Calculated properties

formula  space group  case  functional  remark  highest zone-center phonon [cm⁻¹]
Ga2 In1 P1 Sb2  P3m1  -  GGA-PBEsol  without LO-TO splitting  334
Cu1 Lu1 S3 Sn1  P2₁/m  -  HSE06  without LO-TO splitting  303
Nb1 Pt8 V1  Cmmm  -  PET-OMat-S (machine-learned potential)  without LO-TO splitting  251
Cd2Zn3S2Te3  R3m  at 0.5 GPa  Stillinger-Weber (force field)  without LO-TO splitting  419
La1 Os1 Si3  I4mm  biaxially strained by -3% in the (001) plane, cell otherwise fixed  r²SCAN  without LO-TO splitting  422
C1 Ge13  I4̄m2  biaxial ε_∥ = +2%, (001) plane  GGA-PBEsol  without LO-TO splitting  418
Ag2 Hg1 Pb1 S1 Te3  Cm  -  LDA  without LO-TO splitting  266
Cd1 Co3 N1  Pm3̄m  -  GGA-PBEsol  without LO-TO splitting  524
K2 Li1 Na1 S1 Se1  Pmm2  biaxial ε_∥ = -1%, (100) plane  r²SCAN  without LO-TO splitting  307
AgGe2SiP4  Fmm2  -  SevenNet-0 (machine-learned potential)  doubtful: it relaxed to a cell whose proportions differ from the given one's by over 8%; without LO-TO splitting  388
Ta3NbRh4  I4/mmm  -  GGA-PBEsol  without LO-TO splitting  233
In1 Mn1  P6/mmm  +2% strain applied along the [112̄0] axis  r²SCAN  without LO-TO splitting  248
Hg3BeSeTe3  Pmm2  -  HSE06  without LO-TO splitting  447
ZrAu2  I4/mmm  on the lattice of NbAu2  GGA-PBEsol  without LO-TO splitting  210
Cu1 La2 S5 Sb1  Ima2  -  GGA-PBEsol  without LO-TO splitting  357
Ni2Ga  I4/mcm  at 8 GPa  r²SCAN  without LO-TO splitting  384